Simulation summary

- ordered WGe0.5Si0.5 in P-6m2, no. 187, (11-20) face, d_slab = 9.4 Å: r2SCAN meta-GGA density of states N(E) averaged over approximately EF ± 0.2 eV 0.505 states/eV per atom
- Ga3P2As in P-4m2, no. 115, neutral missing As atom, 24-site supercell, all Δμ = 0 relative to the elemental phases: GGA-PBEsol defect formation energy 2.92 eV